Simulation summary

Task: estimate the r²SCAN result for a Ge dangling bond backed by two Si and one Ge near the interface of SiO$_2$ on relaxed Si$_{0.5}$Ge$_{0.5}$(001) (1.4 Å deep in Si$_{0.5}$Ge$_{0.5}$, measured from interface 1) (remark: one site in one model; one charge is only metastable; the same calculation in HSE06 failed its lab check on Si and SiC).
Answer: +1/0 CTL relative to the Si$_{0.5}$Ge$_{0.5}$ VBM -0.22 eV